Calculated properties

[DFT-r2SCAN] Au2 Co1 Pd1 Sn4 [C2/m, monoclinic]: volume = 20.3 Å³/atom
[DFT-r2SCAN] zinc telluride (ZnTe) [P6_422, hexagonal], (11-20) surface, 5.0 Å film: ionization energy = 5.09 eV; vs observed: ZnTe (phase not stated): ionisation energy 5.76 eV (photothreshold)
[DFT-r2SCAN] Cr1 In1 Pt6 [P4/mmm, tetragonal], Sn at the In position, 1 in 4: density of states within about 0.4 eV of the Fermi level = 0.884 states/eV per atom, spin polarisation near the Fermi level = 38.96 %, net spin moment of the cell = 12.28 μB, largest spin moment on one atom = 3.161 μB
[rSCAN] Fe2 P2 Ta1 V1 [Pmn2_1, orthorhombic] (remark: doubtful: it includes the strain energy of another functional's geometry): energy of mixing from VFeP and TaFeP in the Pnma structure = 6.425 meV/atom
[DFT-PBEsol] Cr1 Rh8, (100) film, about 8 Å thick ({110} on the underlying cubic axes), with Co for the outermost Rh (remark: doubtful): density of states within about 0.2 eV of the Fermi level = 1.396 states/eV per atom, spin polarisation near the Fermi level = -23.27 %, largest spin moment on one atom = 1.980 μB
[LAK] perovskite rubidium calcium hydride, Y at the Ca position, 1 in 8 (remark: doubtful): net spin moment of the cell = 0.263 μB, largest spin moment on one atom = 0.079 μB
[DFT-HSE06] Ca3Cd4 [Immm]: bulk modulus = 31 GPa
[DFT-PBEsol] L12 MnNi3 [Pm-3m, cubic], vanadium at the Ni position, 1 in 24 (remark: doubtful): density of states within about 0.4 eV of the Fermi level = 1.069 states/eV per atom, spin polarisation near the Fermi level = 12.29 %, net spin moment of the cell = 34.24 μB, largest spin moment on one atom = 3.075 μB
[AM05] Al2 Cu1 Ir1 [Fm-3m, cubic], Zn at the Al position, 1 in 16 (remark: doubtful: it includes the strain energy of another functional's geometry): substitution energy = 0.74 eV
[DFT-r2SCAN] VCu3O6 [Cmc21], (110) surface, 13.2 Å film: largest spin moment on one atom = 0.662 μB
[DFT-r2SCAN] C2 Si1 Ti1 [P3m1, trigonal], (11-20) surface, 6.5 Å film: calculated smallest direct gap = 1.008 eV
[PBEsol+DMFT] In2 Mn1 O6 Zn1 [R3, rhombohedral]: largest lasting moment of a d shell in the paramagnet = 2.993 μB, largest instantaneous moment of a d shell = 3.189 μB
[r²SCAN+SOC] Ag2 Cr1 O2 [P-3m1, trigonal], (10-10) surface, 5.0 Å film: net moment = 0.53 μB/atom
[DFT-r2SCAN] Au1 Cs5 O2 Se1 [P4/mmm, tetragonal], Pb at the Au position, 1 in 4: lattice constant a = 5.926 Å, lattice constant c = 9.675 Å, mean distance from the doped site to its 2 nearest neighbours = 2.143 Å, change in volume per atom = 0.632 %
[DFT-HSE06] C3 Ge2 Si3 [Pm, monoclinic]: density of states within about 0.4 eV of the Fermi level = 0.153 states/eV per atom
[TM] As1 S2 Sc4 Si1 [P2/m, monoclinic]: density of states within about 0.4 eV of the Fermi level = 0.283 states/eV per atom
[HISS] CrPdP [P-62m], (10-10) surface, 5.5 Å film: net moment = 1.15 μB/atom
[rev-vdW-DF2] C5 Ta3 V2, (100) film, about 9 Å thick ({211} on the underlying cubic axes), with W for the outermost Ta: work function = 4.83 eV
[DFT (LDA)] Sc2AgGa [P4/mmm], (110) surface, 11.7 Å film: work function = 3.99 eV
[DFT-r2SCAN] Ag1 In1 Mg2 Se4 [Cm, monoclinic], (010) surface, 6.4 Å film: electron affinity = 4.16 eV
[DFT-PBEsol] Cd1 Se1 Te4 Zn4 [Imm2, orthorhombic]: hole mass (harmonic mean over directions) = 0.188 m_e, shear modulus (Hill average) = 22.28 GPa, Young's modulus (Hill average) = 58.30 GPa, Poisson's ratio (Hill average) = 0.308, longitudinal speed of sound in a polycrystal = 3.742 km/s
[HISS] Pb20 S15 Se6 Sn1 [Cm, monoclinic]: calculated widest gap near the Fermi level = 0.745 eV, calculated gap between filled and empty levels = 0.745 eV
[DFT-r2SCAN] Al1 Bi2 Ga1 [R3m, rhombohedral], (11-20) surface, 4.5 Å film: ionization energy = 4.69 eV
[DFT-PBEsol] Fe2C, (010) film, about 10 Å thick, with Ni for the outermost Fe: work function = 5.26 eV
[HSE12] Zr6CuBi2 [P31m]: density of states within about 0.4 eV of the Fermi level = 0.524 states/eV per atom
[DFT (LDA)] Al2 Ti3 Zn1 [P4/mmm, tetragonal], (101) surface, 10.8 Å film: density of states within about 0.2 eV of the Fermi level = 1.066 states/eV per atom
[PET-OMat-S (machine-learned potential)] chalcopyrite CuBSe2, Hg at the B position, 1 in 8: substitution energy = 0.41 eV
[r²SCAN+rVV10] Pt2 Se8 Sn1 V1 [C2/m, monoclinic], sheet, 2 layers: net moment = 0.08 μB/atom
[PET-OMat-S (machine-learned potential)] Mg1 Pb2 S2 Se2 Sn1 [P2_1/m, monoclinic]: volume = 25.8 Å³/atom
[vdW-DF-cx] In4 Ir1 Pt1 Sc2 [Amm2, orthorhombic]: density of states within about 0.4 eV of the Fermi level = 0.462 states/eV per atom
[rVV10] H1 I1 Te1 Zr1 [R3m, rhombohedral], sheet, 1 layer: energy of formation = -0.85 eV/atom
[DFT-PBEsol] Hg1 Mg1 Se1 Te3 Zn2 [P1, triclinic]: energy of formation = -0.49 eV/atom